At the r2SCAN level, Ni2 Y1 Zn3(202̄1) surface (P6/mmm) (no spin) shows a γ_surf of 1.53 J m-2. According to r2SCAN, C3 La2(110) surface (I4̄3d) has a γ_surf of 0.82 J m-2.